* Ag1 Ba1 O6 Sb1 Sr1 [No. 82]: PBEsol (remark: doubtful: the cell and its end members may not have kept one structure) energy of mixing from Ba2AgSbO6 and Sr2AgSbO6 in the I4/m structure 3.450 meV/atom